Calculated properties

compound  symmetry  case  method  remark  result
hydroxylated m-HfO2(-111) slab carrying 2.3 terminal OH and 2.3 bridging OH groups per square nanometre  -  reaction O-InMe2* + H2O → O-InMe(OH)* + CH4 (co-reactant's ligand exchange; following O-H* + InMe3 → O-InMe2* + CH4; the grafted In is bonded to one O and one OH of the surface), 1.31 nm² cell  RPBE//r2SCAN+rVV10  not checked against measurements  adsorption energy before reaction (negative if bound) -0.69 eV; reaction energy (from the separated reactants to the separated products) -1.44 eV; reaction energy (from the separated reactants to the adsorbed products, before desorption) -1.22 eV; desorption energy of the gaseous product -0.22 eV
InSb:B (F-43m, N_B = 4.5×10²⁰ cm⁻³, 3.12% of In sites)  -  periodic array of neutral dopants, at the undoped r2SCAN+rVV10 lattice, no spin-orbit coupling  LAK on r2SCAN geometries  not checked against measurements  number of free carriers per dopant in the host's bands 0.00
Ti–N bond cleavage in TiF3-NH2 (a cluster model of an oxidized titanium nitride surface) by H3PO4 in aqueous solution  -  3 further explicit waters, etchant at 1 mol/L, a path on which the metal first binds the new group  ωB97M-V/SMD//B3LYP-D4  this method missed its lab check; includes the metal's uptake of water; the metal may hold too few waters  Gibbs energy of the reactant complex relative to the separated reactants (25 °C) -96.6 kJ/mol; Gibbs energy of the first transition state relative to the separated reactants (Ti-O forms, 25 °C) -68.9 kJ/mol; Gibbs energy of the first intermediate relative to the separated reactants (with the bond whole and a new group other than water on the metal, 25 °C) -84.1 kJ/mol; Gibbs energy of the second transition state relative to the separated reactants (H transfer, 25 °C) -73.5 kJ/mol; Gibbs energy of the second intermediate relative to the separated reactants (with the bond whole and a new group other than water on the metal, 25 °C) -118.2 kJ/mol; Gibbs energy of the third transition state relative to the separated reactants (Ti-N breaks and H transfer, 25 °C) -67.6 kJ/mol
ZnO  -  S-N pair (S(O)–N(O)), charge +2, spin 1/2, about C1 symmetry, nucleus: O with 4 Zn at 1.95 to 2.00 Å, 3.85 Å from the atom with the most spin  HSE06  -  isotropic ¹⁷O hyperfine coupling a -14.0 MHz; axial ¹⁷O hyperfine coupling b (A∥ = a + 2b) -6.52 MHz; quadrupole coupling eQVzz/h of ¹⁷O -1.04 MHz; field-gradient asymmetry η 0.24; net spin on the atom (in its Voronoi cell) 0.040 electrons; net s spin on the atom (in its PAW sphere) 0.002 electrons
a-In–Ga–Zn–O with cation ratio In:Ga:Zn = 1:4:1  -  O atom (bonded to 1 In and 2 Ga; 3.23 Å from the defect) at interstitial H (charge -1; as a hydroxyl; nearest metals In at 2.4 Å, Ga at 2.5 Å, Ga at 2.7 Å, In at 2.8 Å and In at 2.8 Å)  HSE06 on r2SCAN geometries  such values missed their lab check; a learned potential made the glass; metals trap two of the electrons, and in HSE06 such forms are almost never as stable as charge +1; includes a lasting rearrangement of the glass  quadrupole coupling C_Q of ¹⁷O 6.93 MHz
amorphous SiO2 with a surface OH density of 4.1 nm⁻²  -  band of the O-H stretch of hydrogen-bonded OH bonded to Si (the higher in wavenumber of 2 such; one mode per cell) at the reacting site before the step O-H* + O-Hf(OH)3* → (O)2Hf(OH)2* + H2O (earlier: HfCl4 binds at O-H and loses Cl as HCl, then H2O replaces the grafted group's Cl with OH, releasing HCl (three times)), 1.5 nm² cell  r2SCAN+rVV10  one small patch, and a learned potential made the glass  mean length of the stretching bonds 0.975 Å; Cartesian force constant between the bond's two atoms (along the bond) 43.9 eV/Å²; hydrogen-bond length from H to O 1.91 Å
(0001) surface of GaN with an F : top-Ga ratio of 3 : 4  -  ligand transfer F* + TiCl4 → Cl* + TiFCl3, which hands Cl to a top Ga atom (originally bonded to 3 N and 3 F), 1.40 nm² cell  RPBE//r2SCAN+rVV10  not checked against measurements; other bonds change too; the polar slab has an unscreened field  adsorption energy before reaction (negative if bound) -0.53 eV; reaction energy (from the separated reactants to the separated products) -0.41 eV; reaction energy (from the separated reactants to the adsorbed products, before desorption) -0.51 eV; desorption energy of the gaseous product 0.10 eV
surface reaction acac(ads) → CH3C(O)CHC(CH2)O(ads) + H(ads) on Rh(100)  -  acac: acetylacetonate  RPBE//rev-vdW-DF2  -  activation barrier from the adsorbed reactant 0.65 eV
the reaction CH3OH* → CH3* + OH* on Ru(0001) precovered with 5.9 O per nm²  -  1.02 nm² cell  optB88-vdW//rev-vdW-DF2  not checked against measurements  reaction energy (each species adsorbed separately) 0.19 eV
TaN  P-62m  C bound to the Ta vacancy, the lowest of the inequivalent Ta sites, C next to 1 N, host N displaced off the lattice sites  r2SCAN  -  vibrational energy ħω of C in the fixed host (lowest of three modes) 47 meV; vibrational energy ħω of C in the fixed host (middle of three modes) 83 meV; vibrational energy ħω of C in the fixed host (highest of three modes) 119 meV
interstitial O near the Al2O3/Si(001) interface  -  0.5 Å into the amorphous Al2O3 from interface 2, the lower (001) face of Si against Al2O3, bonded to 2 Si at charge 0, bonded to 3 Al at charge -2, Fermi level at the VBM of Si, against O2 molecules  HISS  one site in one model; includes a wider rearrangement of the stack; the defect moves or rebonds away from this site; not converged with the cell's size; its depth differs with its charge; not checked against measurements  formation energy (charge -2) -0.63 eV
α-Bi2Te3  -  substitutional Li impurity at the Bi site (Li(Bi)), in the growth that favours it most, with chemical potentials relative to the elements of -1.77 eV for Li and -0.67 eV for Bi  r2SCAN+rVV10 with HSE06 band edges + a hydrogenic model with r2SCAN's band mass  not checked against measurements  formation energy with Fermi level at valence band top (charge 0) 1.18 eV; formation energy with Fermi level at valence band top (charge -1) 1.18 eV
GaP  -  substitutional Cu impurity at the Ga site (Cu(Ga)), charge -1, spin 1/2, about C1 symmetry, nucleus: P with 1 Cu at 2.30 Å and 3 Ga at 2.34 to 2.36 Å, 2.3 Å from the atom with the most spin  r2SCAN on HSE06 geometries  the isotropic part lacks core polarization  isotropic ³¹P hyperfine coupling a 229 MHz; axial ³¹P hyperfine coupling b (A∥ = a + 2b) 71.5 MHz
Rh at the coincidence interface of Cu(111) with Ru(0001)  -  one solute atom per 0.72 nm², matched at 13:12 surface cells, rotated by 16.1°, Ru strained by -2.7% and -2.7%  r2SCAN  not checked against measurements; an idealized interface, with no sites tried inside the Ru; the conductor would break within itself first  free-surface segregation energy from a substitutional site in bulk Cu (negative if bound) (solute on the Cu fracture surface) 0.09 eV
clean (110) surface of tantalum  -  intact adsorbed iPrOH, coverage 0.81 per nm²  r2SCAN on r2SCAN+rVV10 geometries  at best metastable, as a reacted form is lower  work function with the adsorbate 3.91 eV
Zn(C2H5)2(ads) on W(110)  -  -  optB88-vdW//rev-vdW-DF2  the same calculation in rev-vdW-DF2 missed its lab check on binding energies; some starts fell apart, so it may be short-lived  harmonic free energy of adsorption at 10 Pa (200 °C) -0.52 eV; harmonic free energy of adsorption at 10 Pa (300 °C) -0.26 eV; harmonic free energy of adsorption at 10 Pa (400 °C) 0.00 eV
1T-HfS2  P-3m1  substitutional La impurity at the Hf site (La(Hf)), with chemical potentials relative to the elements of 0 eV for La and 0 eV for Hf  r2SCAN+rVV10 with HSE06 band edges  not converged with the cell's size; not checked against measurements  formation energy with Fermi level at valence band top (charge +3) 0.74 eV
the aqueous cleavage of the Si-O bond of Si(OH)2F-OSi(OH)3 (a cluster model of SiO2) by H3PO4  -  2 further explicit waters, etchant at 1 mol/L, associative path  ωB97M-V/C-PCM//B3LYP-D4  this method missed its lab check  Gibbs energy of the reactant complex relative to the separated reactants (25 °C) -9.4 kJ/mol; Gibbs energy of the first transition state relative to the separated reactants (Si-O forms, 25 °C) 22.0 kJ/mol; Gibbs energy of the intermediate relative to the separated reactants (adduct, 25 °C) 22.8 kJ/mol; Gibbs energy of the second transition state relative to the separated reactants (Si-O breaks and H transfer, 25 °C) 46.8 kJ/mol; Gibbs energy of the product complex relative to the separated reactants (25 °C) 18.2 kJ/mol
bixbyite In2O3  Ia-3  Ge on In's site next to Si on In's site, charge +2, C1 symmetry, local vibrational mode: the 2nd highest of 5 found about its light atoms, mainly a stretch of O-Si  r2SCAN  -  share of the mode's kinetic energy (on an O 1.69 Å from the defect's Si) 0.58; share of the mode's kinetic energy (on the defect's Si) 0.32; angle of the motion from a ⟨111⟩ direction (for the defect's Si) 20 degrees
Ru(CH3)Cl(CO)3 on the Al/Ru-terminated (110) surface of RuAl  -  -  optB88-vdW//rev-vdW-DF2  the same calculation in rev-vdW-DF2 missed its lab check  formation energy (against Ru(s), CH4(g), H2O(g), HCl(g) and H2(g)) 2.04 eV
gas-phase ligand exchange Ir(CH2CHCHCH2)Cp + Al(CH3)3 → Ir(CH2CHCHCH2)(CH3) + Al(CH3)2Cp  -  -  transition-state theory with Eckart tunneling on ωB97M-V//ωB97X-D3(BJ)  not checked against measurements; in ωB97M-V at 300 °C it's limited by the products' separation, so only an upper bound  log10 of the rate constant in cm³ molecule⁻¹ s⁻¹ (100 °C, high-pressure limit) -34.1; log10 of the rate constant in cm³ molecule⁻¹ s⁻¹ (200 °C, high-pressure limit) -28.6; log10 of the rate constant in cm³ molecule⁻¹ s⁻¹ (300 °C, high-pressure limit) -25.1; log10 of the rate constant in cm³ molecule⁻¹ s⁻¹ (400 °C, high-pressure limit) -23.0
bare Cu(111)  -  band of the symmetric Cu-C stretch of C bonded to three Cu and O (mixed with the motion of the slab's own bonds; skeletal bend at Cu bonded to C and 9 Cu; one mode per cell) at the reacting site after the step Mo(CO)6 → Mo(CO)5* + CO*, 0.9 nm² cell  r2SCAN+rVV10  such values missed their lab check in r2SCAN+rVV10; the product may have lower forms  harmonic wavenumber 335 cm-1
the reaction Al(Me-amd)Cl* → AlCl* + Me-amd* on Al/Cu-terminated η2-CuAl(001) (axes b < c < a)  -  Me-amd: N,N'-dimethylacetamidinate  harmonic transition-state theory on optB88-vdW//rev-vdW-DF2  the same calculation in rev-vdW-DF2 missed its lab check on barriers; the saddle has no imaginary mode on a rigid slab  log10 of the forward rate constant in s⁻¹ (200 °C) 2.9; log10 of the forward rate constant in s⁻¹ (300 °C) 4.9; log10 of the forward rate constant in s⁻¹ (400 °C) 6.2; log10 of the backward rate constant in s⁻¹ (300 °C, per site at unit coverages) 8.1
ZrSi2  Cmcm  interstitial F diffusion, in the fastest direction, along [100], under 1 bar each of HF and H2, as if the solution stayed dilute and no compound formed  RPBE + harmonic transition-state theory on rescaled r2SCAN geometries and vibrations  not checked against measurements  log10 of the permeability in atoms/(m s) (100 °C) -20.4; log10 of the permeability in atoms/(m s) (400 °C) -3.3; log10 of the permeability in atoms/(m s) (800 °C) 4.7
zinc-blende GaAs  F-43m  vanadium (V, which isn't a vacancy) on Ga's site, charge -1, spin 3/2, about C3v symmetry, nucleus: As with 4 Ga at 2.44 to 2.45 Å, 6.08 Å from the atom with the most spin, mean of 3 alike  DD-PBE0 on HSE06 geometries  -  quadrupole coupling eQVzz/h of ⁷⁵As -6.73 MHz; net spin on the atom (in its Voronoi cell) 0.001 electrons
the reaction NiCp2(g) + 5 AlH3(N(CH3)3)(g) → NiAl3(s) + 2 AlCp(g) + 5 N(CH3)3(g) + 15/2 H2(g)  -  -  r2SCAN+rVV10//rev-vdW-DF2  this method missed its lab check, putting depositions too far uphill  electronic reaction energy -0.04 eV; reaction free energy with each gas at 1 bar (200 °C) -5.28 eV; reaction free energy with each gas at 1 bar (300 °C) -6.29 eV; reaction free energy with each gas at 1 bar (400 °C) -7.31 eV
a-In–Ga–Zn–O with cation ratio In:Ga:Zn = 1:3:6  -  Zn atom (bonded to 4 O at 1.90 to 2.05 Å), defect-free, quenched sample 5  r2SCAN with semicore states  such values missed their lab check; a learned potential made the glass; the sign means little, as η is near 1  quadrupole coupling C_Q of ⁶⁷Zn 18.2 MHz
a-In–Ga–Zn–O with cation ratio In:Ga:Zn = 2:3:1  -  In atom (bonded to 6 O at 2.01 to 2.59 Å), defect-free, quenched sample 8  LAK on r2SCAN geometries  such values missed their lab check, which had only other elements; a learned potential made the glass  quadrupole coupling C_Q of ¹¹⁵In -253 MHz
the aqueous cleavage of the Si-O bond of Si(CH3)(OH)2-OSiH3 (a cluster model of a low-k organosilicate) by water  -  1 further explicit water, in pure water, an alternative to the lowest path found, associative path  r2SCAN-D4/SMD//B3LYP-D4  this method missed its lab check  Gibbs energy barrier at 25 °C (largest rise from the reactants or any minimum reached first) 116.1 kJ/mol
gas-phase dissociative ionization e⁻ + SeMe(NEt2) → SeMe + NEt2⁺ (rearranged) + 2 e⁻  -  -  CCSD(T)//ωB97X-D3(BJ)  not checked against measurements  thermochemical threshold energy at 0 K 7.18 eV
reaction Ni(dmap)2* → Ni(dmap)* + dmap* on Al-terminated Ni2Al3(10-11)  -  dmap: 1-dimethylamino-2-propoxide  rev-vdW-DF2  this method puts whole depositions too far uphill  reaction energy (each species adsorbed separately) -0.92 eV
stibnite Sb2S3  Pnma  Be on Sb's site, on the 4c site with 6 S neighbours at a mean 2.84 Å, in the growth that favours it most, with chemical potentials relative to the elements of -2.47 eV for Be and -0.8 eV for Sb  r2SCAN+rVV10 with HSE06 band edges  not checked against measurements  formation energy with Fermi level at valence band top (charge +1) 0.54 eV; formation energy with Fermi level at valence band top (charge -1) 1.85 eV; formation energy with Fermi level in mid gap 0.94 eV